Computed values

CdSe (P63mc), copper on a cadmium site at an I2-type (0001) stacking fault, in the q = -1 charge state by r²SCAN (VASP) (remark: not checked against measurements; uncertain by about 0.01 eV from the potential step across the fault) => dopant segregation energy at the site closest to the fault plane, taken from the side of the polar fault with the lower dopant energy, negative values meaning segregation is favored 0.003 eV, dopant segregation energy at the most favorable site near the fault, taken from the side of the polar fault with the lower dopant energy, negative values meaning segregation is favored -0.004 eV
gaseous RuF6, name: ruthenium hexafluoride by G0W0@ωB97X-D3(BJ)//ωB97X-D3(BJ) (remark: not checked against measurements) => EB of occupied level 1 (numbered from the HOMO, degenerate levels grouped) 13.8 eV, EB of occupied level 2 (numbered from the HOMO, degenerate levels grouped) 14.8 eV, EB of occupied level 3 (numbered from the HOMO, degenerate levels grouped) 15.2 eV, EB of occupied level 4 (numbered from the HOMO, degenerate levels grouped) 15.6 eV, EB of occupied level 5 (numbered from the HOMO, degenerate levels grouped) 16.0 eV, EB of occupied level 6 (numbered from the HOMO, degenerate levels grouped) 16.7 eV
2H-WSe2 (P63/mmc), O_{Se}–H_{i} complex, 2H polytype, at the measured lattice, charge +1, C3v symmetry, local vibrational mode: the 4th highest of 4, 2-fold degenerate by r²SCAN => mode kinetic energy fraction on the defect O 0.83, mode kinetic energy fraction on the defect H 0.11, kinetic energy fraction of the mode localized on a W neighbor at 2.19 Å from the defect O 0.02
AlAs (F-43m) with C on 1.56% of the As sites (3.4×10²⁰ cm⁻³), periodic array of neutral dopants, at the undoped r2SCAN lattice, no spin-orbit coupling by LAK on r²SCAN geometries (remark: the same calculation in HSE06 missed its lab check) => calculated bandgap shift upon doping, measured between the host-like band edges -0.016 eV
rhombohedral Bi2Te3 (R-3m), point defect Ti_{i} by r²SCAN+rVV10 with HSE06 band edges (remark: a lower state may be missing; this method missed its lab check on levels) => zero-phonon line (ZPL) for electron capture at q = +3 0.49 eV, relaxation energy E_rel (electron capture, initial charge +3) 0.08 eV, PL band width W(300 K) for electron capture by the +3 state 0.15 eV
Zn and Hf co-doped wurtzite AlN (16.7% and 16.7% of cation sites, respectively), (0001) film under 0% biaxial strain, one quasirandom Al32Zn8Hf8N48 supercell, lowest of the unconstrained polarization-reversal paths found, 48 f.u. reversed by LDA (remark: not checked against measurements) => ferroelectric switching energy barrier 74.9 meV per formula unit
reaction 13 Al(CH3CH(CH2)CH3)3(g) + 3 TiI4(g) → Ti3Al(s) + 12 Al(CH3CH(CH2)CH3)2I(g) + 15/2 CH3CH(CH3)CH3(g) + 15/2 CH3C(CH2)CH3(g) by CCSD(T) with measured sublimation enthalpies and rev-vdW-DF2's formation energy of the solid => ΔHr at 298 K -2.61 eV
a shorted capacitor of wurtzite Al0.67Sc0.33N (0001) between Pt(111) electrodes, 8 cation planes thick, ordered alloy with zigzag chains of the rarer cation, fcc Pt strained to fit the film, abrupt single-domain model, with 1 N removed and 1 O added for each outermost cation at its top interface, polarized toward the top interface, planes counted from the interface that the polarization points away from by r²SCAN+rVV10 (remark: not checked against measurements) => mean Bader charge per cation in cation plane 1 2.23 e, mean Bader charge per cation in cation plane 2 2.23 e, mean Bader charge per cation in cation plane 3 2.23 e, mean Bader charge per cation in cation plane 4 2.23 e, mean Bader charge per cation in cation plane 5 2.23 e, mean Bader charge per cation in cation plane 6 2.23 e